Simulation summary

[ωB97M(2) with measured sublimation enthalpies] reaction of Mo(PF3)6 vapor with 3 equiv of O2 gas yielding solid molybdenum and 6 equiv of POF3 gas (remark: the same calculation in ωB97M-V missed its lab check): reaction enthalpy at 298 K = -14.73 eV
[ωB97M(2) with measured sublimation enthalpies] reaction RuCp2(g) + chd(g) → Ru(s) + C6H6(g) + 2 CpH(g), chd: 1,3-cyclohexadiene (remark: the same calculation in ωB97M-V missed its lab check): reaction enthalpy at 298 K = 0.61 eV
[ωB97M(2) with measured sublimation enthalpies] reaction Rh(MeCp)(chd)(g) + 1/2 chd(g) → Rh(s) + 5/2 C6H6(g) + 2 H2(g), chd: 1,3-cyclohexadiene (remark: the same calculation in ωB97M-V missed its lab check): reaction enthalpy at 298 K = -0.20 eV